First-principles data

According to ωB97M-V/C-PCM//B3LYP-D4, OH⁻ attack on a SiF3-OSi(OH)3 cluster representing SiO2 with Si–O bond rupture in aqueous medium (2 further explicit waters, etchant at 1 mol/L, associative path) (remark: this method missed its lab check) has a reactant-complex free energy at 25 °C, referenced to the free reactants of -37.6 kJ/mol, a Gibbs free energy difference ΔG at 25 °C of transition state 1 (Si-O formation accompanied by H transfer) with respect to the sum of the isolated reactants of -30.1 kJ/mol, a relative free energy ΔG of the adduct IM1 at 25 °C (separated reactants taken as zero) of -109.7 kJ/mol, a free energy of intermediate 2 (an adduct) with respect to the isolated reactants at 25 °C of -75.4 kJ/mol, a Gibbs free energy of the third transition state (Si–O cleavage with 2 H transfers) relative to the separated reactants at 25 °C of -33.7 kJ/mol and a relative Gibbs energy of the post-reaction complex (25 °C, separated reactants as zero) of -103.5 kJ/mol.

At the r2SCAN-D4/SMD//B3LYP-D4 level, the aqueous cleavage of the In-Sb bond of In(OH)2(H2O)-SbH2 (a cluster model of InSb) by acid hydrolysis with H3O⁺ (3 further explicit waters, etchant at 1 mol/L, hydrolysis) (remark: this method missed its lab check; includes the metal's uptake of water; the metal may hold too few waters) shows a reactant-complex free energy at 25 °C, referenced to the free reactants of -46.2 kJ/mol, a free energy of the intermediate with respect to the isolated reactants at 25 °C (bond unbroken, no new group on the metal center except water) of 28.5 kJ/mol, a relative free energy of TS2 at 25 °C (In-Sb cleavage, separated reactants taken as zero) of 43.4 kJ/mol and a relative Gibbs energy of the post-reaction complex (25 °C, separated reactants as zero) of 19.2 kJ/mol.

At the ωB97M-V/C-PCM//B3LYP-D4 level, the aqueous cleavage of the Sn-O bond of Sn(CH3)2(OH)-OSn(OH)2CH3 (a cluster model of a tin-oxo resist) by water (3 further explicit waters, in pure water, hydrolysis) (remark: this method missed its lab check; includes the metal's uptake of water; the metal may hold too few waters; forms with a further bridge, which can be much lower, were left out) shows a reactant-complex free energy at 25 °C, referenced to the free reactants of -14.8 kJ/mol and a relative Gibbs energy of the post-reaction complex (25 °C, separated reactants as zero) of 0.6 kJ/mol.

At the ωB97M-V/SMD//B3LYP-D4 level, H2PO4⁻ attack on a Si(OSiH3)2(OH)-OH cluster representing SiO2 with Si–O bond rupture in aqueous medium (3 further explicit waters, etchant at 1 mol/L, associative path) (remark: this method missed its lab check) shows a reactant-complex free energy at 25 °C, referenced to the free reactants of 9.7 kJ/mol, a ΔG‡(TS1) vs. separated reactants (Si–O formation, 25 °C) of 32.7 kJ/mol, a relative free energy ΔG of the adduct IM1 at 25 °C (separated reactants taken as zero) of 30.4 kJ/mol, a ΔG‡(TS2, H transfer) measured from the separated reactants at 25 °C of 47.0 kJ/mol, a free energy of intermediate 2 (an adduct) with respect to the isolated reactants at 25 °C of 43.2 kJ/mol and a ΔG(TS3, Si–O cleavage) vs. separated reactants at 25 °C of 44.3 kJ/mol.

According to LC-ωPBE-D3(BJ)/SMD//B3LYP-D4, the aqueous cleavage of the Si-P bond of SiH2(OH)-PH2 (a cluster model of phosphorus-doped silicon) by water (helped by H3PO4) (3 further explicit waters, etchant at 1 mol/L, associative path) (remark: this method missed its lab check) has a reactant-complex free energy at 25 °C, referenced to the free reactants of 17.2 kJ/mol, a ΔG_TS1 relative to infinitely separated reactants (transfer of 2 H), 25 °C of 65.6 kJ/mol, a Gibbs energy at 25 °C of intermediate 1 (bond not yet cleaved) with respect to the infinitely separated reactants of 47.4 kJ/mol, a G_rel(TS2) at 25 °C (Si–O bond making, isolated reactants = 0) of 60.7 kJ/mol, a free energy of intermediate 2 (an adduct) with respect to the isolated reactants at 25 °C of 32.3 kJ/mol and a relative Gibbs energy of the post-reaction complex (25 °C, separated reactants as zero) of -42.9 kJ/mol.

At the LC-ωPBE-D3(BJ)/SMD//B3LYP-D4 level, the aqueous cleavage of the Ge-H bond of GeH2(GeH3)-H (a cluster model of germanium) by HF with H3O⁺ (3 further explicit waters, etchant at 1 mol/L, its parts already together, direct path with no adduct) (remark: this method missed its lab check) shows a reactant-complex free energy at 25 °C, referenced to the free reactants of 28.3 kJ/mol, a Gibbs free energy of activation for Ge–F bond formation, Ge–H bond cleavage and 3 H transfers at 25 °C relative to the separated reactants of 137.9 kJ/mol and a relative Gibbs energy of the post-reaction complex (25 °C, separated reactants as zero) of 15.1 kJ/mol.

At the ωB97M-V/SMD//B3LYP-D4 level, the aqueous cleavage of the Ge-Si bond of Ge(SiH3)3-SiH3 (a cluster model of SiGe) by water (helped by H3PO4) (3 further explicit waters, etchant at 1 mol/L, direct path with no adduct) (remark: this method missed its lab check) shows a reactant-complex free energy at 25 °C, referenced to the free reactants of 34.2 kJ/mol, a Gibbs energy of activation Δ‡G at 25 °C referenced to the separated reactants (Ge–O bond making, Ge–Si bond breaking, hydrogen transfer) of 199.2 kJ/mol and a relative Gibbs energy of the post-reaction complex (25 °C, separated reactants as zero) of 48.3 kJ/mol.

According to ωB97M-V/C-PCM//B3LYP-D4, reaction of aqueous H3PO4 with the B(NH2)2–NHB(NH2)2 cluster (BN model) breaking the B–N bond (3 further explicit waters, etchant at 1 mol/L, associative path) (remark: this method missed its lab check) has a reactant-complex free energy at 25 °C, referenced to the free reactants of 13.7 kJ/mol, a Gibbs free energy difference ΔG at 25 °C of transition state 1 (B-O formation accompanied by H transfer) with respect to the sum of the isolated reactants of 30.9 kJ/mol, a relative free energy ΔG of the adduct IM1 at 25 °C (separated reactants taken as zero) of -31.4 kJ/mol, a ΔG‡(TS2, H transfer) measured from the separated reactants at 25 °C of -18.4 kJ/mol, a free energy of intermediate 2 (an adduct) with respect to the isolated reactants at 25 °C of -5.0 kJ/mol and a Gibbs free energy change at 25 °C from the isolated reactants to the third transition state (transfer of hydrogen) of -19.8 kJ/mol.

At the ωB97M-V/C-PCM//B3LYP-D4 level, the breaking of the Si-N bond of Si(SiH3)3-NHSiH3 by HF2⁻ in water (silicon-rich nitride cluster model) (3 further explicit waters, etchant at 1 mol/L, associative path) (remark: this method missed its lab check) shows a reactant-complex free energy at 25 °C, referenced to the free reactants of 32.5 kJ/mol, a Gibbs free energy difference ΔG at 25 °C of transition state 1 (Si-F formation accompanied by H transfer) with respect to the sum of the isolated reactants of 53.2 kJ/mol, a relative Gibbs energy of the intermediate adduct (25 °C, separated reactants taken as zero) of 20.2 kJ/mol and a relative Gibbs energy of the post-reaction complex (25 °C, separated reactants as zero) of -9.9 kJ/mol.

At the ωB97M-V/C-PCM//B3LYP-D4 level, the aqueous cleavage of the Ta-O bond of TaO(OH)2-OTaO(OH)2 (a cluster model of Ta2O5) by HF with H3O⁺ (3 further explicit waters, etchant at 1 mol/L, its parts already together, a path on which the metal first binds the new group) (remark: this method missed its lab check; includes the metal's uptake of water; the metal may hold too few waters; forms with a further bridge, which can be much lower, were left out) shows a reactant-complex free energy at 25 °C, referenced to the free reactants of -160.1 kJ/mol.

At the ωB97M-V/SMD//B3LYP-D4 level, the aqueous oxidation of the Si-Si bond of Si(OH)3-SiH2F (a cluster model of silicon) by peracetic acid (3 further explicit waters, etchant at 1 mol/L, multistep oxidation) (remark: this method missed its lab check) shows a reactant-complex free energy at 25 °C, referenced to the free reactants of 15.3 kJ/mol, an intermediate Gibbs free energy w.r.t. reactants at infinite separation (unbroken bond, 25 °C) of 30.3 kJ/mol, a ΔG(TS2) vs. separated reactants (Si–O forming, Si–Si and O–O breaking, 25 °C) of 58.8 kJ/mol and a relative Gibbs energy of the post-reaction complex (25 °C, separated reactants as zero) of -570.2 kJ/mol.

According to ωB97M-V/SMD//B3LYP-D4, the cleavage of the Ta–O bond by aqueous F⁻ in the TaO(OH)2-OTaO(OH)2 cluster model of Ta2O5 (4 further explicit waters, etchant at 1 mol/L, a path on which the metal first binds the new group) (remark: this method missed its lab check; includes the metal's uptake of water; the metal may hold too few waters; forms with a further bridge, which can be much lower, were left out) has a reactant-complex free energy at 25 °C, referenced to the free reactants of -92.8 kJ/mol, a ΔG‡(TS1) vs. separated reactants (Ta–F formation, 25 °C) of -64.7 kJ/mol, a ΔG for forming the first intermediate, with the bond unbroken and a new non-water ligand on the metal, from the separate reactants at 25 °C of -129.1 kJ/mol, a free energy of the second transition state (2 hydrogen transfers) with respect to the isolated reactants at 25 °C of -75.1 kJ/mol, a Gibbs free energy of the second intermediate (bond intact, new non-water ligand on the metal) relative to the separated reactants at 25 °C of -116.5 kJ/mol and a ΔG(TS3, Ta–O cleavage) vs. separated reactants at 25 °C of -70.4 kJ/mol.

According to ωB97M-V/SMD//B3LYP-D4, the aqueous cleavage of the Al-As bond of Al(OH)2(H2O)-AsH2 (a cluster model of AlAs) by H3PO4 (3 further explicit waters, etchant at 1 mol/L, a path on which the metal first binds the new group) (remark: this method missed its lab check; includes the metal's uptake of water; the metal may hold too few waters) has a reactant-complex free energy at 25 °C, referenced to the free reactants of -18.3 kJ/mol, a ΔG‡(TS1) vs. separated reactants (Al–O formation, 25 °C) of 10.5 kJ/mol, a ΔG for forming the first intermediate, with the bond unbroken and a new non-water ligand on the metal, from the separate reactants at 25 °C of 4.7 kJ/mol, a free energy of the second transition state (2 hydrogen transfers) with respect to the isolated reactants at 25 °C of 9.5 kJ/mol, a Gibbs free energy of the second intermediate (bond intact, new non-water ligand on the metal) relative to the separated reactants at 25 °C of -50.8 kJ/mol and a Gibbs free energy change at 25 °C from the isolated reactants to the third transition state (transfer of hydrogen) of 5.3 kJ/mol.

According to PBE0-D3(BJ)/SMD//B3LYP-D4, the aqueous cleavage of the Si-O bond of SiF-O at a corner of the prism Si6O9, on the edge between its two triangles, whose other corners bear H (a cluster model of SiO2) by HF2⁻ (3 further explicit waters, etchant at 1 mol/L, associative path) (remark: this method missed its lab check) has a reactant-complex free energy at 25 °C, referenced to the free reactants of 34.1 kJ/mol, a ΔG‡(TS1) vs. separated reactants (Si–F formation, 25 °C) of 45.6 kJ/mol, a relative free energy ΔG of the adduct IM1 at 25 °C (separated reactants taken as zero) of 13.9 kJ/mol, a free energy of the second transition state (Si–F bond formation and hydrogen transfer) with respect to the isolated reactants at 25 °C of 32.9 kJ/mol, a free energy of intermediate 2 (an adduct) with respect to the isolated reactants at 25 °C of 24.2 kJ/mol and a Gibbs energy ΔG at 25 °C of the third intermediate (an adduct) referenced to infinitely separated reactants of 14.0 kJ/mol.

At the r2SCAN-D4/SMD//B3LYP-D4 level, the aqueous oxidation of the Si-Si bond of Si(OH)3-Si(SiH3)2GeH3 (a cluster model of SiGe) by peracetic acid (3 further explicit waters, etchant at 1 mol/L, multistep oxidation) (remark: this method missed its lab check) shows a reactant-complex free energy at 25 °C, referenced to the free reactants of 7.8 kJ/mol, a Gibbs free energy difference ΔG at 25 °C of transition state 1 (Si-O formation accompanied by H transfer) with respect to the sum of the isolated reactants of 57.3 kJ/mol, a relative free energy ΔG of the adduct IM1 at 25 °C (separated reactants taken as zero) of 45.3 kJ/mol, a free energy of intermediate 2 (an adduct) with respect to the isolated reactants at 25 °C of 33.1 kJ/mol, a Gibbs energy of the third transition state relative to the separated reactants (Si-O forming, Si-Si breaking, O-O breaking and H transfer, 25 °C) of 26.4 kJ/mol and a relative Gibbs energy of the post-reaction complex (25 °C, separated reactants as zero) of -494.9 kJ/mol.

At the PBE0-D3(BJ)/SMD//B3LYP-D4 level, HF2⁻ attack on the Si-C bond of SiF3-CH=CH2 in water, a cluster model of pristine or plasma-treated low-k dielectric (3 further explicit waters, etchant at 1 mol/L, associative path) (remark: this method missed its lab check) shows a reactant-complex free energy at 25 °C, referenced to the free reactants of 29.1 kJ/mol, a relative free energy ΔG of the adduct IM1 at 25 °C (separated reactants taken as zero) of -3.2 kJ/mol, a free energy of the second transition state (Si–F bond formation and hydrogen transfer) with respect to the isolated reactants at 25 °C of 31.8 kJ/mol, a free energy of intermediate 2 (an adduct) with respect to the isolated reactants at 25 °C of 22.7 kJ/mol, a Gibbs energy of the third transition state relative to the separated reactants (Si-C breaking and H transfer, 25 °C) of 81.2 kJ/mol and a relative Gibbs energy of the post-reaction complex (25 °C, separated reactants as zero) of -113.0 kJ/mol.

At the r2SCAN-D4/SMD//B3LYP-D4 level, Si–O bond cleavage in water of the SiON model cluster Si(NH2)2(OH)–OSiH3 by F⁻ accompanied by NH4⁺ (3 further explicit waters, etchant at 1 mol/L, its parts already together, associative path) (remark: this method missed its lab check) shows a reactant-complex free energy at 25 °C, referenced to the free reactants of 10.0 kJ/mol, a Gibbs free energy difference ΔG at 25 °C of transition state 1 (Si-O formation accompanied by H transfer) with respect to the sum of the isolated reactants of 55.1 kJ/mol, a relative free energy ΔG of the adduct IM1 at 25 °C (separated reactants taken as zero) of -5.6 kJ/mol, a ΔG‡(TS2, H transfer) measured from the separated reactants at 25 °C of 14.8 kJ/mol, a free energy of intermediate 2 (an adduct) with respect to the isolated reactants at 25 °C of -14.1 kJ/mol and a Gibbs energy ΔG of transition state 3 (silicon–fluorine bond formation) at 25 °C with respect to the reactants at infinite separation of 20.5 kJ/mol.

At the PBE0-D3(BJ)/SMD//B3LYP-D4 level, hydrolytic cleavage of the silicon–oxygen bond of the SiO2 model compound SiF3-OSiH3 by H3O⁺ in aqueous acid (1 further explicit water, etchant at 1 mol/L, associative path) (remark: this method missed its lab check; with so few waters the separated reactants lie too high, so the etchant seems too reactive) shows a reactant-complex free energy at 25 °C, referenced to the free reactants of 32.6 kJ/mol, a ΔG‡(TS1) vs. separated reactants (Si–O formation, 25 °C) of 87.7 kJ/mol, a relative free energy ΔG of the adduct IM1 at 25 °C (separated reactants taken as zero) of 79.8 kJ/mol, a free energy of the second transition state (2 hydrogen transfers) with respect to the isolated reactants at 25 °C of 109.6 kJ/mol and a relative Gibbs energy of the post-reaction complex (25 °C, separated reactants as zero) of 59.0 kJ/mol.

At the r2SCAN-D4/SMD//B3LYP-D4 level, the SiH(SiH3)2-SiH3 silicon model cluster with its Si-Si bond oxidized by H2O2 + H3O⁺ in aqueous solution (3 further explicit waters, etchant at 1 mol/L, its parts already together, one-step oxidation) (remark: this method missed its lab check) shows a reactant-complex free energy at 25 °C, referenced to the free reactants of 29.7 kJ/mol and a transition-state Gibbs free energy relative to separated reactants, formation of 2 Si-O bonds with Si-Si and O-O cleavage and 3 H transfers at 25 °C of 106.0 kJ/mol.

According to PBE0-D3(BJ)/SMD//B3LYP-D4, the aqueous cleavage of the Si-Cl bond of Si(OSiH3)(OH)2-Cl (a cluster model of SiO2 with leftover Cl) by HF (3 further explicit waters, etchant at 1 mol/L, associative path) (remark: this method missed its lab check) has a reactant-complex free energy at 25 °C, referenced to the free reactants of 12.7 kJ/mol.

At the PBE0-D3(BJ)/SMD//B3LYP-D4 level, the aqueous-phase oxidation of Si(OH)2F-GeH3 (a model cluster for SiGe) with H2O2 at the Si-Ge bond (3 further explicit waters, etchant at 1 mol/L, multistep oxidation) (remark: this method missed its lab check) shows a reactant-complex free energy at 25 °C, referenced to the free reactants of 13.0 kJ/mol, a relative Gibbs energy of the intermediate adduct (25 °C, separated reactants taken as zero) of 53.2 kJ/mol, a Gibbs free energy of TS2 (Ge–O bond formation, Si–Ge and O–O bond cleavage, H transfer) relative to the separated reactants at 25 °C of 68.8 kJ/mol and a relative Gibbs energy of the post-reaction complex (25 °C, separated reactants as zero) of -444.4 kJ/mol.

According to DLPNO-CCSD(T)/CBS//B3LYP-D4 plus ωB97M-V/SMD solvation, the aqueous cleavage of the Si-Si bond of SiF3-SiH2BH3⁻ (a cluster model of boron-doped silicon) by OH⁻ (3 further explicit waters, etchant at 1 mol/L, associative path) (remark: this method missed its lab check; continuum solvation is poor at so high a charge) has a reactant-complex free energy at 25 °C, referenced to the free reactants of 36.7 kJ/mol, a relative Gibbs energy of the intermediate adduct (25 °C, separated reactants taken as zero) of -27.8 kJ/mol, a Gibbs energy ΔG of the second TS (silicon–silicon bond cleavage and hydrogen transfer) relative to the separate reactants at 25 °C of 94.8 kJ/mol and a relative Gibbs energy of the post-reaction complex (25 °C, separated reactants as zero) of -152.5 kJ/mol.

According to ωB97M-V/SMD//B3LYP-D4, hydrolysis of the Hf–O bond in the HfO2 cluster model Hf(OH)3-OHf(OH)3 by H2O in aqueous solution (no further explicit waters, etchant at 1 mol/L, hydrolysis) (remark: this method missed its lab check; includes the metal's uptake of water; the metal may hold too few waters; forms with a further bridge, which can be much lower, were left out) has a reactant-complex free energy at 25 °C, referenced to the free reactants of -18.7 kJ/mol, a G(TS) − ΣG(isolated reactants) for Hf–O bond cleavage at 25 °C of 34.0 kJ/mol and a relative Gibbs energy of the post-reaction complex (25 °C, separated reactants as zero) of 32.9 kJ/mol.

According to r2SCAN-D4/SMD//B3LYP-D4, the aqueous cleavage of the Si-O bond of Si(CH2NH2)(OH)2-OSiH3 (a cluster model of a low-k film or a silane's monolayer) by HF2⁻ (3 further explicit waters, etchant at 1 mol/L, associative path) (remark: this method missed its lab check) has a reactant-complex free energy at 25 °C, referenced to the free reactants of -34.6 kJ/mol, a ΔG‡(TS1) vs. separated reactants (Si–F formation, 25 °C) of -11.0 kJ/mol, a relative Gibbs energy of the intermediate adduct (25 °C, separated reactants taken as zero) of -29.2 kJ/mol, a relative free energy of TS2 at 25 °C (Si-O cleavage, separated reactants taken as zero) of 10.9 kJ/mol and a relative Gibbs energy of the post-reaction complex (25 °C, separated reactants as zero) of -22.4 kJ/mol.

At the ωB97M-V/C-PCM//B3LYP-D4 level, the aqueous cleavage of the Si-Ge bond of Si(OH)2-Ge on an edge of a ten-atom cage cut from silicon and capped with H, as on a (100) face, with Si elsewhere (a cluster model of SiGe) by HF (3 further explicit waters, etchant at 1 mol/L, associative path) (remark: this method missed its lab check) shows a reactant-complex free energy at 25 °C, referenced to the free reactants of 19.6 kJ/mol, a Gibbs free energy difference ΔG at 25 °C of transition state 1 (Si-F formation accompanied by H transfer) with respect to the sum of the isolated reactants of 63.1 kJ/mol, a relative free energy ΔG of the adduct IM1 at 25 °C (separated reactants taken as zero) of 54.5 kJ/mol, a G(INT2) − G(separated reactants) at 25 °C (bond broken, new group on the center) of 39.4 kJ/mol, a G_rel of the 3rd TS (2 H transfers, T = 25 °C, separated reactants as reference) of 47.6 kJ/mol and a relative Gibbs energy of the post-reaction complex (25 °C, separated reactants as zero) of -75.4 kJ/mol.

According to ωB97M-V/C-PCM//B3LYP-D4, wet-chemical oxidation of the Ge–Ge bond in the germanium model GeH(OH)2-GeH3 with aqueous H2SO5 as the oxidant (3 further explicit waters, etchant at 1 mol/L, its parts already together, multistep oxidation) (remark: this method missed its lab check) has a reactant-complex free energy at 25 °C, referenced to the free reactants of 11.1 kJ/mol, a ΔG‡(TS1) vs. separated reactants (Ge–O formation, 25 °C) of 33.3 kJ/mol, a relative free energy ΔG of the adduct IM1 at 25 °C (separated reactants taken as zero) of 22.2 kJ/mol, a ΔG‡(TS2, H transfer) measured from the separated reactants at 25 °C of 23.0 kJ/mol, a free energy of intermediate 2 (an adduct) with respect to the isolated reactants at 25 °C of 25.0 kJ/mol and a relative Gibbs energy of the post-reaction complex (25 °C, separated reactants as zero) of -377.0 kJ/mol.

According to DLPNO-CCSD(T)/CBS//B3LYP-D4 plus ωB97M-V/SMD solvation, the aqueous-phase Si-H oxidation of SiF3-H by H2O2 with HCl (3 further explicit waters, etchant at 1 mol/L, its parts already together, multistep oxidation) (remark: this method missed its lab check) has a reactant-complex free energy at 25 °C, referenced to the free reactants of 28.5 kJ/mol, a relative Gibbs energy of the intermediate adduct (25 °C, separated reactants taken as zero) of 50.5 kJ/mol, a Gibbs energy of the second transition state relative to the separated reactants (Si-O forms, H-O forms, Si-H breaks, O-O breaks and H transfer, 25 °C) of 93.2 kJ/mol and a relative Gibbs energy of the post-reaction complex (25 °C, separated reactants as zero) of -440.9 kJ/mol.

According to LC-ωPBE-D3(BJ)/SMD//B3LYP-D4, the aqueous oxidation of the Si-Sb bond of SiH2(OH)-SbH2 (a cluster model of antimony-doped silicon) by ClO⁻ (3 further explicit waters, etchant at 1 mol/L, one-step oxidation) (remark: this method missed its lab check) has a reactant-complex free energy at 25 °C, referenced to the free reactants of 20.4 kJ/mol, a Gibbs energy of the transition state relative to the separated reactants (Si-O forms, Sb-O forms, Si-Sb breaks and O-Cl breaks, 25 °C) of 43.9 kJ/mol and a relative Gibbs energy of the post-reaction complex (25 °C, separated reactants as zero) of -378.2 kJ/mol.

At the r2SCAN-D4/SMD//B3LYP-D4 level, aqueous Ge–N bond cleavage by H2O2 (O–O bond intact) in the GeF3-NH2 cluster model of an oxidized germanium nitride surface (3 further explicit waters, etchant at 1 mol/L, associative path) (remark: this method missed its lab check) shows a reactant-complex free energy at 25 °C, referenced to the free reactants of 26.2 kJ/mol, a relative free energy ΔG of the adduct IM1 at 25 °C (separated reactants taken as zero) of -9.3 kJ/mol, a ΔG‡(TS2, H transfer) measured from the separated reactants at 25 °C of -11.8 kJ/mol, a free energy of intermediate 2 (an adduct) with respect to the isolated reactants at 25 °C of -21.1 kJ/mol, a Gibbs energy ΔG at 25 °C of the third intermediate (an adduct) referenced to infinitely separated reactants of -51.6 kJ/mol and a ΔG(TS4) vs. separated reactants (Ge-O formation, 25 °C) of -43.8 kJ/mol.

According to ωB97M-V/SMD//B3LYP-D4, Si–Ge oxidation by HO2⁻(aq) in SiGe modeled as the Si(OH)3-Ge(SiH3)3 cluster (3 further explicit waters, etchant at 1 mol/L, multistep oxidation) (remark: this method missed its lab check) has a reactant-complex free energy at 25 °C, referenced to the free reactants of 1.9 kJ/mol, a ΔG‡(TS1) vs. separated reactants (Si–O formation, 25 °C) of 23.7 kJ/mol, a relative free energy ΔG of the adduct IM1 at 25 °C (separated reactants taken as zero) of -5.2 kJ/mol, a relative free energy of TS2 at 25 °C (Si-Ge cleavage, separated reactants taken as zero) of -4.7 kJ/mol, a G(INT2) − G(separated reactants) at 25 °C (bond broken, new group on the center) of -55.0 kJ/mol and a Gibbs energy of the third transition state relative to the separated reactants (Ge-O forming and O-O breaking, 25 °C) of -8.0 kJ/mol.

According to LC-ωPBE-D3(BJ)/SMD//B3LYP-D4, the aqueous cleavage of the Si-N bond of Si(OSi(OH)3)(OH)2-NHSiH3 (a cluster model of nitride with silica on it) by HF2⁻ with NH4⁺ (3 further explicit waters, etchant at 1 mol/L, its parts already together, associative path) (remark: this method missed its lab check) has a reactant-complex free energy at 25 °C, referenced to the free reactants of 11.5 kJ/mol, a ΔG‡(TS1) vs. separated reactants (Si–F formation, 25 °C) of 44.1 kJ/mol, a relative Gibbs energy of the intermediate adduct (25 °C, separated reactants taken as zero) of -4.2 kJ/mol, a relative free energy of TS2 at 25 °C (Si-N cleavage, separated reactants taken as zero) of 2.5 kJ/mol and a relative Gibbs energy of the post-reaction complex (25 °C, separated reactants as zero) of -31.9 kJ/mol.

According to ωB97M-V/SMD//B3LYP-D4, aqueous hydrolysis of the silicon–nitrogen bond by H2O in silicon nitride modeled as the SiF3-NHSiF3 cluster (3 further explicit waters, in pure water, associative path) (remark: this method missed its lab check) has a reactant-complex free energy at 25 °C, referenced to the free reactants of 10.8 kJ/mol, a ΔG‡(TS1) vs. separated reactants (Si–O formation, 25 °C) of 20.1 kJ/mol, a relative free energy ΔG of the adduct IM1 at 25 °C (separated reactants taken as zero) of -13.8 kJ/mol, a free energy of intermediate 2 (an adduct) with respect to the isolated reactants at 25 °C of -19.4 kJ/mol, a G_rel of the 3rd TS (2 H transfers, T = 25 °C, separated reactants as reference) of 15.6 kJ/mol and a Gibbs energy ΔG at 25 °C of the third intermediate (an adduct) referenced to infinitely separated reactants of -9.3 kJ/mol.